DFT results

gas-phase reaction Ge(NEt2)2 → Ge(NEt2) + NEt2 by PBE0-D3(BJ) → R(Ge-N_LG) in the reactant, LG = leaving group 1.846 Å, Wiberg-Mayer bond order to the leaving group (total) 1.06, relaxed stretching force constant of the bond being broken 318 N/m, q_Bader(leaving ligand) in the reactant -0.52 e, electronic dissociation energy with fragments kept at their geometries in the reactant 298 kJ/mol
interstitial F in a non-crystalline In-Ga-Zn mixed oxide (In:Ga:Zn = 2:3:1 by moles of metal), fluoride site at q = -1, bond lengths F–Zn 2.14 Å, F–In 2.20 and 2.29 Å, Fermi level at the CBM, relative to ½F₂ by HSE06 (relaxed in HSE06) (remark: a learned potential made the glass; not checked against measurements; one site in one model) → formation energy at charge -1 -3.50 eV
Hf substituting for Nb at a (112̄0)-oriented 180° domain wall in R3c LiNbO₃, on the Y wall with the defect in charge state -1 at (0.5, 0.5, 0.5) of the paraelectric parent's rhombohedral cell, one defect every 82 Å² of wall by HSE06 on r²SCAN+rVV10 geometries (remark: not checked against measurements; uncorrected for its images' field, which can attract the wall) → activation energy for the domain wall to step through the defect (easier direction) 0.093 eV, energy barrier for the domain wall to step through the defect in the harder direction 0.096 eV, overall energy barrier for the domain wall to pass the defect, easier direction 0.341 eV, ΔE_barrier for the DW to pass the defect, overall, harder direction 0.343 eV
isolated neutral Cs–Ta diatomic system, lowest-lying state found, central collision (b = 0), energy in the centre-of-mass frame by scalar-relativistic ωB97M-V (remark: not checked against measurements) → classical turning point at 300 eV 1.014 Å, classical turning point at 1000 eV 0.754 Å, classical turning point at 3000 eV 0.555 Å
non-crystalline Al₂O₃ with 7.2 surface OH groups per square nanometer, reaction AcOH → OAc* + H* (by O-H scission; AcOH = acetic acid), 1.11 nm² of surface per supercell by r²SCAN+rVV10 (remark: this method missed its lab check on barriers; includes a surface proton's move; one patch of a glass that a learned potential made; the slab has a lower form) → reaction barrier from the adsorbed state 0.33 eV
gas-phase reaction GeCl3(NEt2) → GeHCl3 + EtN=CHMe by ωB97M-V//PBE0-D3(BJ) (remark: not checked against measurements) → single-step barrier height in enthalpy at 298 K 273.0 kJ/mol, ΔG‡ (298 K, 1 bar), one step 275 kJ/mol, ΔG‡ (500 K, 1 bar), one step 276 kJ/mol, ΔG‡ (700 K, 1 bar), one step 277 kJ/mol
Ni_S defect in a free-standing 2H-MoS₂ monolayer by dielectric-dependent range-separated hybrid r²SCAN (remark: such values missed their lab check) → ε(1+/0) − Ev 0.50 eV, Ec − ε(1+/0) 2.25 eV, ε(+1/0) − E_vac -6.16 eV, ε(0/1-) − Ev 2.25 eV, Ec − ε(0/1-) 0.50 eV, ε(0/-1) − E_vac -4.41 eV
0°-aligned BN bilayer undergoing interlayer slip from Ab-Bc to Ab-Ca stacking, +2% in-plane biaxial strain, sites labeled bottom to top, uppercase for anions and lowercase for cations by HSE06-D3(BJ) on r²SCAN+rVV10 geometries (remark: not checked against measurements) → electrostatic potential step change (top − bottom, in vacuum) -242.0 mV, magnitude of ΔP_2D/2 on switching (out-of-plane dipole per unit area) 1.071 pC/m
clean (110) facet of W, full inhibitor layer of aniline (bound by aniline → C6H6N* + ½ H2), 2.0 molecules per nm² in a 1.48 nm² surface cell by r²SCAN+rVV10 (remark: this method missed its lab check on layers' densities and losses; the full layer's count is a toss-up) → layer-averaged reaction energy per molecule -2.94 eV, ΔE_rxn for re-adsorbing the most weakly bound molecule -2.83 eV
Mo(CO)₂ on N-precovered Mo(110) (10.7 N/nm²), slab area 1.12 × 10⁻¹⁴ cm² per cell by RPBE//rev-vdW-DF2 (remark: the same calculation in rev-vdW-DF2 missed its lab check on clean surfaces; the surface itself rearranges; the layer has a lower arrangement that the search missed) → formation energy relative to Mo(s), CH₄(g), H₂O(g) and H₂(g) 4.08 eV, change in adsorption energy relative to the clean surface (positive = weaker binding) 1.05 eV
gas-phase dissociation Fe(CO)4(SMe2) → Fe(CO)4 + Me2S by r²SCAN-D4//ωB97X-D3(BJ) (remark: not checked against measurements; the double hybrid and the other functionals disagree; a ground state's spin is unsure) → bond dissociation energy at 0 K 1.43 eV
the reaction CCHCHCCHC* → CHCCHCHC* + C* on Rh(111) precovered with 4.0 N per nm², 1.01 nm² cell by rev-vdW-DF2 (remark: this method missed its lab check on clean surfaces' barriers; the layer rearranges into a higher form than its reference, and a lower one may exist) → energy barrier for the surface reaction from the adsorbed initial state 1.50 eV, reverse barrier height, Eb,rev, from products at infinite separation on the surface 1.20 eV, ETS(covered) − ETS(clean), both relative to the gas phase 1.03 eV
gas-phase reaction BCl2(acac) → BCl(acac) + Cl, acac: acetylacetonato by a collision-limit estimate on ωB97M(2)//PBE0-D3(BJ) (remark: not checked against measurements) → upper limit of log10 k∞ (k∞ in s⁻¹) at 200 °C -19.5, upper limit of log10 k∞ (k∞ in s⁻¹) at 300 °C -13.1, upper limit of log10 k∞ (k∞ in s⁻¹) at 400 °C -8.6
free-standing monolayer 1H-MoS₂ at 2% biaxial tension with two S vacancies, one in each face and as close as possible, plus one adsorbed Au atom by r²SCAN+rVV10 (remark: not checked against measurements; the top is a crossing of two electronic states; leaving the opening costs more) → cross-layer diffusion barrier starting at the landing site 2.12 eV
HCOOH adsorbed on the hydroxylated monoclinic HfO₂ (1̄11) surface (2.3 terminal OH/nm² and 2.3 bridging OH/nm²), adsorbed as the whole molecule, 0.76 per square nanometre by r²SCAN+rVV10 (remark: not checked against measurements; at best metastable, as a reacted form is lower in r2SCAN+rVV10) → E_slab+ads − E_slab − E_ads,free -1.48 eV
rupture of the silicon–carbon bond of the low-k organosilicate model compound Si(OH)₃-CH₃ by H₃PO₄ in an aqueous medium, 3 added explicit waters, c(etchant) = 1 mol/L, direct no-adduct path instead of the lowest path located by r²SCAN-D4/SMD//B3LYP-D4 (remark: this method missed its lab check) → Gibbs energy of activation at 25 °C taken as the largest increase from the reactants or any preceding minimum 166.6 kJ/mol
[Sb(OH)₃](aq) + NH₂OH ⇌ [Sb(NH₂OH)(OH)₃](aq), ligand, in any protonation state: hydroxylamine by r²SCAN-D4/SMD//B3LYP-D4 with no outer waters (remark: not checked against measurements, and ωB97M-V/SMD's mean absolute error on binding constants is 8.1 log units) → log10(Keq) at T = 25 °C -1.7
otherwise clean Si(001)-2×1, with one Ge atom just under the site, reaction Cl* + H* → HCl(g) (recombinative desorption) at the two atoms of one dimer (Si-Cl and Si-H), 2.36 nm² cell by HSE06-D3(BJ)//r²SCAN+rVV10 (remark: r2SCAN+rVV10 missed its lab check on barriers; a lower path may exist; no saddle was found) → activation energy Ea 2.85 eV, max(Ej − Ei) over all states i and later states j of the reaction path, including the desorbed state 2.85 eV
α-quartz SiO2 (P3221), F on O's site next to a vacancy of O, charge 0, spin 1/2, about C1 symmetry, nucleus: Si with 2 O at 1.65 Å and 1 Si at 2.40 Å, part of the defect and with the most spin by HSE (remark: the isotropic part lacks core polarization) → ²⁹Si Fermi contact term -608 MHz, anisotropic part b of the silicon-29 hyperfine interaction (where A∥ = a + 2b) -68.0 MHz
non-crystalline Ta₂O₅ with 4.7 surface OH groups per square nanometer, MoO2Cl2 adsorbed on a full inhibitor layer of butylphosphonic acid (bound by BuPO3H2 + OH* → PC4H10O3* + H2O; 4.7 per nm²), lateral cell area 1.27 nm², under 10 Pa of gas by transition-state theory on optB88-vdW//r²SCAN+rVV10 (remark: not checked against measurements; one patch of a glass that a learned potential made; the slab has a lower form; with estimated vibrations) → log10 of the equilibrium site occupancy (fraction of sites) by the intact molecule at 400 °C, neglecting reactions -8.7
gaseous CoI2, name: cobalt diiodide by CCSD(T)//ωB97X-D3(BJ) (remark: not checked against measurements; a ground state's spin is unsure) → adiabatic IP 9.44 eV
δ-Ni₂Si(100) slab with one atom of its terminating Ni plane replaced by Cu, b < a < c setting by r²SCAN+rVV10 on rescaled rev-vdW-DF2 geometries (remark: the same calculation in rev-vdW-DF2 missed its lab check on pure metals) → solute segregation energy (zero at the corresponding site 4.4 Å deep, negative where this site is more stable) -0.61 eV
gas-phase reaction WF6 + HOSiH2OSiH2OH → W(OSiH2OSiH2OH)F5 + HF, second reactant: a molecular model of a pair of neighbouring silanols; surface modeled: silica by ωB97M-V//ωB97X-D3(BJ) → quantum tunnelling correction factor at 100 °C from the Eckart model for the highest transition state 1.1, quantum tunnelling correction factor at 200 °C from the Eckart model for the highest transition state 1.1, quantum tunnelling correction factor at 300 °C from the Eckart model for the highest transition state 1, quantum tunnelling correction factor at 400 °C from the Eckart model for the highest transition state 1
amorphous In-Ga-Zn oxide (In:Ga:Zn = 2:1:2), Zn atom (with a share of the trapped electrons; neighbours O at 1.94, 1.99 and 2.03 Å; nearest metal In at 2.56 Å; 1.8 Å from the defect) at an O vacancy (charge 0; the missing O was bonded to 2 In and 2 Zn; nearest metals Zn at 1.8 Å, In at 1.9 Å, Zn at 2.2 Å, In at 2.5 Å and In at 2.9 Å) by r²SCAN (remark: such values missed their lab check; a learned potential made the glass; it may ionize in a larger cell; the sign means little, as η is near 1) → ⁶⁷Zn quadrupolar coupling constant C_Q 19.3 MHz, electric field gradient asymmetry parameter 0.99